compound & symmetry & functional & magnon bandwidth by linear response [meV] & Curie-Weiss temperature by linear response [K] & magnon speed by linear response [km/s] & mean-field Néel temperature by linear response [K] \\
\hline
GeVO3 & R-3 & r2SCAN linear response & 198 & -1160 & 61.5 & 1078 \\